* orthorhombic SnAuCa4N2 in Amm2: LDA atomic volume 19.5 Å^3/atom
* Al8P3As2Sb3 in Cm, Ge substituting for As (site 1 of 2), 1 in 4: HSE06 theoretical width of the largest electronic gap close to EF 1.122 eV, theoretical E_LUMO − E_HOMO 0.000 eV
* trigonal SnSi3 in P3m1, Si_i[0] center, 48-atom simulation cell, Si-rich chemical potentials: BEEF-vdW (remark: doubtful: it includes the strain energy of another functional's geometry) ΔEf 2.21 eV
* CsRbY2Se4 in P-6m2, (11-20) surface, 4.2 Å film: HSE06 average nearest-neighbor distance 2.930 Å, film thickness (nucleus to nucleus) 3.013 Å, shortest interatomic distance 2.725 Å